DFT results

| formula | space group | system | method | remark | result |
|---|---|---|---|---|---|
| ordered PtS0.5SeTe0.5 | Pm, no. 6 | neutral Se vacancy (site 1 of 2), supercell of 24 atoms | rev-vdW-DF2 | - | density of states N(E) averaged over approximately E_F ± 0.4 eV 0.356 states/eV per atom |
| C3GeSi6 | Cm, no. 8 | Al dopant on a C site (site 1 of 3), 1 of 9 replaced | DFT (PBE) | - | density of states N(E) averaged over approximately E_F ± 0.4 eV 0.152 states/eV per atom |
| ordered Pt5InAs0.5P0.5 | Pmmm, no. 47 | - | DFT-LDA | - | density of states N(E) averaged over approximately E_F ± 0.4 eV 0.225 states/eV per atom |
| ζ′-Au5Sn | - | neutral Sn vacancy, supercell of 24 atoms | DFT-LDA | doubtful | density of states N(E) averaged over approximately E_F ± 0.4 eV 0.357 states/eV per atom |
| ordered Ge0.8Sn0.2 | Imm2, no. 44 | - | DFT (PBEsol) | - | density of states N(E) averaged over approximately E_F ± 0.4 eV 0.068 states/eV per atom; max. Γ phonon freq. (computed cell) 274.0 1/cm |
| MnPtGa | P63/mmc, no. 194 | Ti dopant on a Mn site, dopant: Ti, 16.7% | DFT-LDA | - | density of states N(E) averaged over approximately E_F ± 0.4 eV 0.610 states/eV per atom; spin polarization near the Fermi level -18.27 %; net magnetic moment of the simulation cell (spin only) 14.89 μB; largest local magnetic moment (spin contribution) 3.020 μB |
| TiIrO4 | Cmmm, no. 65 | - | r2SCAN meta-GGA | - | density of states N(E) averaged over approximately E_F ± 0.4 eV 0.339 states/eV per atom |
| In3GaN3As | Pm | Cd substituting for In (next to 3 N), 8.33% Cd | r2SCAN+rVV10 | doubtful: the cells may differ in a second way, such as a distortion that only some of them made, so their differences needn't come from the stated change | density of states N(E) averaged over approximately E_F ± 0.4 eV 0.092 states/eV per atom |
| HfNbN2 | P-6m2, no. 187 | - | DFT (PBE) | - | density of states N(E) averaged over approximately E_F ± 0.4 eV 0.358 states/eV per atom |
| AuCu3-type YIn3 | Pm-3m | neutral Y vacancy, 32-atom cell | WC | - | density of states N(E) averaged over approximately E_F ± 0.4 eV 0.468 states/eV per atom |
| 1T-TiSe2 | P-3m1 | under -3.6% of biaxial strain in the (0001) plane | r2SCAN meta-GGA | - | density of states N(E) averaged over approximately E_F ± 0.4 eV 0.291 states/eV per atom |
| Be5Hf | P6/mmm, no. 191 | neutral Be-on-Hf antisite defect, supercell of 54 atoms | r2SCAN meta-GGA | - | density of states N(E) averaged over approximately E_F ± 0.4 eV 0.228 states/eV per atom |